substitutional As at a Si dangling-bond site back-bonded to three N atoms near the SiO2/Si3N4 interface, 6.8 Å into the amorphous Si3N4 from interface 1 by HSE06 (remark: one site in one model; a metastable level; the glass itself may hold the carrier; this method missed its lab check) => E(+2/+1) − E_V, with E_V of amorphous Si3N4 0.87 eV, E(+1/0) − E_V, with E_V of amorphous Si3N4 0.16 eV
vacant N site near the boundary between non-crystalline Al2O3 and non-crystalline Si3N4, 5.2 Å into the amorphous Si3N4 from interface 2, at a site bonded to 3 Si by HISS (remark: one site in one model; not converged with the cell's size; the same calculation in HSE06 missed its lab check) => E(-1/-3) − E_V, with E_V of amorphous Si3N4 3.27 eV